Computed values

Si, substitutional cadmium atom, charge 0, spin 1, about C3v symmetry, nucleus: Si with 4 Si at 2.36 Å, 5.84 Å from the atom with the most spin, mean of 6 alike by DD-PBE0 on HSE06 geometries (remark: the ground state is unsure) => integrated spin magnetization in the atom's Voronoi volume 0.016 electrons